O_i near the a-Al₂O₃/a-In₃GaZn₂O₈ interface, in a-Al₂O₃, 0.3 Å from interface 1, nearest neighbours 3 Al (q = 0) and 3 Al + 1 In (q = -2)
functional: r²SCAN
remark: one site in one model; the defect moves or rebonds away from this site; the same calculation in HSE06 missed its lab check
transition level above valence band of amorphous In3GaZn2O8 (0/-2): 0.95 eV